crystal, symmetry, case, theory, remark, result
W₃Re, "Immm, No. 71", "+4.5% strain along [001], no Poisson relaxation", EAM (force field), -, frequency of the lowest Γ-point optical mode (negative values denote imaginary frequencies) 99.00 cm^-1
BiSbTe₃, "R3m, No. 160", at 4.5 GPa, PBE+D3(BJ), -, volume 29.8 Å³/atom
CdZnSSe, "Pmm2, No. 25", (001)-plane biaxial strain: -0.8%, GLLB-SC, -, mh* (harmonic average over directions) 0.324 m_0
1T-titanium ditelluride, "P3̄m1, No. 164", -, PBE+D3(BJ), -, "bulk resistivity × MFP, basal plane 15.99 10⁻¹⁶ Ω m²"
ZrSi₃Ge₄, "P3m1, No. 156", -, PET-OMAD-S (machine-learned potential), without LO-TO splitting, maximum zone-center phonon frequency (no LO-TO splitting) 380 cm^-1
Ba₂YInSe₅, "Cmc2₁, No. 36", -, r²SCAN, -, mh* (harmonic average over directions) 0.567 m_0
layered lithium nickel oxide, "R3̄m, No. 166", (0001)-plane biaxial strain: +1.5%, PET-OMat-S (machine-learned potential), -, energy difference ΔE with respect to the unstrained lattice 3.393 meV per atom; mean in-plane normal stress in the tension-positive convention 4.047 GPa
HfSnO₄, "Cmmm, No. 65", -, PBEsol, -, ρ_calc 8.122 g/cm^3; average distance from each atom to its closest neighbor 2.073 Å; cell parameter a 6.774 Å; unit-cell edge length b 6.825 Å; cell parameter along the c axis 3.195 Å; average distance from the Sn site to its 6 nearest neighbors 2.078 Å
RbSr₃AsSe₂, "P4/mmm, No. 123", (001)-plane biaxial strain: -1%, r²SCAN, -, strain component in the direction normal to (001) 0.198 %
ordered HgSe₀.₅Te₀.₅, "P3m1, No. 156", -, SevenNet-l3i5 (machine-learned potential), -, elastic constant C44 9.02 GPa; Voigt-Reuss-Hill Poisson ratio ν_VRH 0.373; longitudinal acoustic velocity (polycrystalline average) 2.607 km/s; polycrystalline transverse sound velocity 1.174 km/s; Debye temperature ΘD from the average sound velocity 121.6 K
InGa₂AlSb₄, "Pmm2, No. 25", at 6 GPa, PET-OMat-S (machine-learned potential), -, volume 28.4 Å³/atom
SnRuSe₄, "Cmmm, No. 65", -, HSE06, -, calculated band-gap energy 0.00 eV
HfNb₂CN₂, "P3m1, No. 156", (112̄0)-plane biaxial strain: -2%, PBE, -, calculated band-gap energy 0.00 eV
NaCl-type tin selenide, -, (110)-plane biaxial strain: -2.4%, PET-OMat-S (machine-learned potential), -, energy difference ΔE with respect to the unstrained lattice 8.296 meV per atom; mean in-plane normal stress in the tension-positive convention -2.084 GPa
Lu₂ScInN₄, "I4̄m2, No. 119", -, PBEsol, -, elastic constant C13 110.7 GPa; elastic constant C33 344.8 GPa; elastic constant C44 134.4 GPa; Voigt-Reuss-Hill Poisson ratio ν_VRH 0.219; longitudinal acoustic velocity (polycrystalline average) 6.208 km/s; polycrystalline transverse sound velocity 3.723 km/s
GaAl₅P₂Sb₄, "Cm, No. 8", -, PBEsol, -, mh* (harmonic average over directions) 0.249 m_0